Simulation summary

1. GaScO3 in Cm, #8, (010)-plane biaxial strain: -0.8%: PBE (remark: doubtful) direction-averaged hole mass mh (harmonic mean) 2.268 m_0
2. H4ScNF4 in I4/mcm, #140: GLLB-SC (remark: doubtful) direction-averaged hole mass mh (harmonic mean) 2.001 m_0
3. SnSi5C6 in P3m1, #156, under 3 GPa: PBE direction-averaged hole mass mh (harmonic mean) 0.570 m_0
4. SiSe2 in I-42d, #122, using the SiS2 cell parameters: PBEsol direction-averaged hole mass mh (harmonic mean) 0.379 m_0